[PBEsol on HSE06 geometries] rock-salt magnesia, Os replacing Mg, charge +2, spin 1, about D4h symmetry, nucleus: Os with 6 O at 1.98 to 2.05 Å, part of the defect and with the most spin (remark: transition-metal guests' couplings missed their lab check; the orbital term is left out, and may be large; the isotropic part lacks core polarization): axial ¹⁸⁹Os hyperfine coupling b (A∥ = a + 2b) = 42.1 MHz
[r2SCAN+rVV10] W(CO)6 on Cl-terminated Si(111), all top-layer Si dangling bonds capped by Cl, coverage 0.87 per nm², intact: net Bader charge on the adsorbate = -0.01 e, vacuum level shift on adsorption = 0.01 eV
[PBEsol ΔSCF on HSE06 geometries] monoclinic HfO2(001) on amorphous SiO2, Si atom (bonded to 4 O at 1.59 to 1.71 Å; 2.3 Å from the defect's centre; 1.5 Å into the amorphous SiO2 from the interface) at interstitial H (charge +1; 3.3 Å into the amorphous SiO2 from the interface) in a stack (remark: atoms' shifts narrowly missed their lab check; one small model of the interface; the frozen core made Si's shifts 12% too large in test molecules): core-level Si 2p binding-energy shift (relative to the mean line inside the amorphous SiO2 without the defect) = 0.80 eV, initial-state part of the Si 2p shift (relative to the mean line inside the amorphous SiO2 without the defect) = 1.09 eV, final-state (screening) part of the Si 2p shift (relative to the mean line inside the amorphous SiO2 without the defect) = -0.29 eV
[DFT (r2SCAN)] wurtzite AlN (P63mc), Al on N's site, net spin 2 μB at charge +2 and 3 μB at charge +1: mass-weighted displacement ΔQ between the charge states (+2/+1) = 3.77 amu^½ Å, largest displacement of an atom between the charge states (+2/+1) = 0.47 Å
[HSE06 on r2SCAN geometries] amorphous indium zinc oxide with an atomic In:Zn ratio of 2:1, O atom (bonded to 3 In and 1 Zn; 3.90 Å from the defect) at interstitial H (charge +1; as a hydroxyl; nearest metals In at 2.7 Å, In at 2.8 Å, Zn at 2.8 Å, In at 2.9 Å and In at 3.1 Å) (remark: such values missed their lab check; a learned potential made the glass; the sign means little, as η is near 1): quadrupole coupling C_Q of ¹⁷O = -1.56 MHz
[HISS] InGaZnO4 (P2/m), Li on Zn's site next to interstitial F, with its cations ordered, net spin 2 μB at charge 0 and 1 μB at charge -1 (remark: the same atoms are lower as another defect; such values missed their lab check): vertical emission energy if radiative (electron capture at charge 0) = 0.85 eV, vertical photoionization energy (electron release from charge -1) = 3.97 eV, vertical emission energy if radiative (hole capture at charge -1) = 0.07 eV, vertical photoionization energy (hole release from charge 0) = 3.20 eV
[ωB97M-V//r2SCAN+rVV10] Ta(NtBu)(NEt2)3 adsorbed on chlorinated monoclinic HfO2(-111), with 2.3 terminal Cl and 6.9 bridging Cl per nm², coverage 0.57 per nm², intact (remark: not checked against measurements): adsorption energy (negative if bound) = -1.15 eV
[optB86b-vdW] bilayer of GaSe-type Ga2SSe (S-Ga-Ga-Se from the bottom) on HfS2 in AbC BaaB stacking, sites lettered from the bottom, anions in capitals, strained to a common lattice (remark: not checked against measurements): electrostatic potential step (vacuum above minus below) = 212.7 mV, interlayer shear mode of rigid layers = 12.7 cm-1, interlayer breathing mode of rigid layers = 28.5 cm-1
[rev-vdW-DF2//r2SCAN+rVV10] hydroxylated bixbyite In2O3(111) with 3.4 bridging OH/nm², reaction (O)2InMe* + H2O → (O)2In(OH)* + CH4 (co-reactant's ligand exchange; following O-H* + InMe3 → O-InMe2* + CH4 and then O-H* + O-InMe2* → (O)2InMe* + CH4; the grafted In is bonded to three O of the surface), 1.78 nm² cell (remark: not checked against measurements): adsorption energy before reaction (negative if bound) = -0.76 eV, reaction energy (from the separated reactants to the separated products) = -0.20 eV, reaction energy (from the separated reactants to the adsorbed products, before desorption) = -0.33 eV, desorption energy of the gaseous product = 0.13 eV
[rev-vdW-DF2] bare (001) face of tetragonal W2N adopting the β-Mo2N structure, ordered monolayer of the carboxylic acid C9H18O2 (R-COOH → RCOO* + ½ H2, R = octyl), 3.64 molecules per nm², 2 per cell (remark: this kind of calculation missed its lab check; such changes were mostly too negative): change in work function on coating = -1.38 eV
[r2SCAN ΔSCF on r2SCAN+rVV10 geometries] OH-terminated α-cristobalite SiO2(101) bearing 4.9 single Si–OH groups per square nanometer, C atom (in C6H17N3Zr; bonded to 3 H and N; one of 5 alike) of the adsorbed product of the step O-Zr(NMe2)3* + O → O-Zr(NMe2)2(NMeCH2)* + OH (earlier: Zr(NMe2)4 binds at O-H and loses NMe2 as HNMe2), coverage 0.61 per nm² (remark: not checked against measurements; the product may have lower forms): core-level C 1s binding-energy shift (relative to C bonded to 3 H and N in gaseous Zr(NMe2)4, a mean over 8 such atoms) = -0.17 eV, initial-state part of the C 1s shift (relative to C bonded to 3 H and N in gaseous Zr(NMe2)4, a mean over 8 such atoms) = 0.42 eV, final-state (screening) part of the C 1s shift (relative to C bonded to 3 H and N in gaseous Zr(NMe2)4, a mean over 8 such atoms) = -0.59 eV
[DD-r2SCAN + one-dimensional multiphonon theory with HSE06 coupling] wurtzite gallium(III) nitride (P63mc), Ca replacing Ga neighboring P replacing N, net spin 1 μB at charge 0 and 0 μB at charge -1 (remark: the pair isn't bound at some charges; from an extrapolated curve; other routes probably dominate; such values missed their lab check badly, and real capture can be far faster): direct multiphonon capture cross-section at 300 K (hole capture at charge -1) = 7e-19 cm²
[rev-vdW-DF2] Ni(CH2CHCH2)2* on NiSi2(111) (Si-terminated) with 15.6 Ni per nm² pre-adsorbed, 1.15 nm² cell (remark: an adsorbed state may be short-lived): C-H bond length within the adsorbate = 1.14 Å
[RPBE//r2SCAN+rVV10] initially bare tetragonal SrTiO3(001), SrO-ended, after replacing 2.5 O per nm² by S, reaction O(surface) + H2S(g) → S(surface) + H2O(g), 1.21 nm² cell (remark: not checked against measurements): mean reaction energy (from zero up to this coverage) = -1.03 eV, mean reaction energy (from 0.8 per nm² up to this coverage) = -0.91 eV
[ωB97M-V/SMD//B3LYP-D4] the aqueous oxidation of the Si-H bond of SiH(SiH3)2-H (a cluster model of silicon) by H2O2, 1 further explicit water, etchant at 1 mol/L, an alternative to the lowest path found, one-step oxidation (remark: this method missed its lab check): Gibbs energy barrier at 25 °C (largest rise from the reactants or any minimum reached first) = 157.6 kJ/mol
[RPBE//rev-vdW-DF2] surface reaction SiH4_ads → SiH3_ads + H_ads on Ru(0001) with 6.9 × 10¹⁴ cm⁻² of preadsorbed Cl, 1.02 nm² cell (remark: not checked against measurements; it may split as it lands): reaction energy (each species adsorbed separately) = -0.11 eV
[LDA + Kubo-Greenwood on PBEsol geometries] Al (Fm-3m), randomly placed Zn atoms on Al sites, 12.0 per 100 lattice sites, atoms at rest, averaged over directions: residual resistivity = 1.9 μΩ cm, residual resistivity per defect concentration = 0.16 μΩ cm per % of sites
[DFT (r2SCAN)] amorphous indium gallium oxide with an atomic In:Ga ratio of 1:1, In atom (neighbours O at 2.06, 2.10, 2.15, 2.17 and 2.29 Å; nearest metal Ga at 2.96 Å; 3.76 Å from the defect) at an O vacancy (charge +2; the missing O was bonded to 3 Ga; nearest metals Ga at 2.0 Å, Ga at 2.2 Å, Ga at 2.3 Å, Ga at 3.2 Å and In at 3.5 Å) (remark: not checked against measurements; a learned potential made the glass; without the cell's charged background, about 0.2 eV higher per unit of positive charge; with the core hole its sign may differ): initial-state In 1s binding-energy shift (relative to its element's mean in the defect-free film) = 0.26 eV, initial-state In 1s binding-energy shift (relative to the same atom without the defect) = 0.41 eV
[DFT (r2SCAN)] amorphous indium zinc oxide with an atomic In:Zn ratio of 5:1, In atom (bonded to 5 O; 3.52 Å from the defect) at an O vacancy (charge +2; the missing O was bonded to 3 In; nearest metals In at 2.3 Å, In at 2.4 Å, In at 2.4 Å, In at 3.2 Å and In at 3.5 Å) (remark: not checked against measurements; a learned potential made the glass; without the cell's charged background, about 0.2 eV higher per unit of positive charge; with the core hole its sign may differ): initial-state In 1s binding-energy shift (relative to its element's mean in the defect-free film) = 0.19 eV, initial-state In 1s binding-energy shift (relative to the same atom without the defect) = 0.15 eV
[PBEsol ΔSCF on r2SCAN+rVV10 geometries] bare Pd(111) surface, Cl atom (bonded to 3 Pd of the surface) of reacted HCl (split into Cl (on Pd) and H (on Pd)), coverage 0.95 per nm² (remark: other products may be lower): core-level Cl 2p3/2 binding energy (from the Fermi level, calibrated to one measured line) = 198.08 eV
[PBEsol on HSE06 geometries] hafnium zirconate (Pc), C replacing O neighboring La replacing Zr, polar orthorhombic phase, Hf and Zr in alternate (001) planes, charge 0, spin 1/2, on the O site with 1 Hf and 2 Zr at a mean 2.11 Å, about C1 symmetry, nucleus: O with 2 Zr at 2.00 to 2.20 Å and 1 Hf at 2.10 Å, 2.85 Å from the atom with the most spin: isotropic ¹⁷O hyperfine coupling a = -8.44 MHz, axial ¹⁷O hyperfine coupling b (A∥ = a + 2b) = -3.53 MHz, quadrupole coupling eQVzz/h of ¹⁷O = 0.90 MHz, net spin on the atom (in its Voronoi cell) = 0.029 electrons
[LC-ωPBE-D3(BJ)/SMD//B3LYP-D4] Si-N bond breaking in silicon nitride (modeled by the cluster Si(NHSiH3)(NH2)2-NH2) by an aqueous etchant of HF plus HCl, 3 further explicit waters, etchant at 1 mol/L, its parts already together, an alternative to the lowest path found, associative path (remark: this method missed its lab check; ωB97M-V's Si-N barriers are far below those from measured etch rates): Gibbs energy barrier at 25 °C (largest rise from the reactants or any minimum reached first) = 36.2 kJ/mol
[r2SCAN+rVV10 on rescaled r2SCAN geometries] platinum dialuminide (Fm-3m), phosphorus trapped by the platinum vacancy, P next to 8 Al, including the vacancy's formation, P taken from P2 gas, removed Pt referred to the pure element (remark: not checked against measurements): solution energy (without zero-point energy) = 0.03 eV, solution energy (with zero-point energy from r2SCAN) = 0.04 eV
[LAK on r2SCAN geometries] amorphous indium gallium oxide with an atomic In:Ga ratio of 1:2, Ga atom (neighbours O at 1.81, 1.95 and 1.96 Å; H at 1.54 Å; nearest metal Ga at 3.11 Å; 1.54 Å from the defect) at an O vacancy holding one H (charge -1; as H on metal; the missing O was bonded to 3 Ga; nearest metals Ga at 1.9 Å, Ga at 2.2 Å, Ga at 2.5 Å, Ga at 2.5 Å and Ga at 2.9 Å) (remark: such values missed their lab check; a learned potential made the glass; metals trap two of the electrons, and in HSE06 such forms are almost never as stable as charge +1; includes a lasting rearrangement of the glass): quadrupole coupling C_Q of ⁷¹Ga = -39.1 MHz, field-gradient asymmetry η = 0.40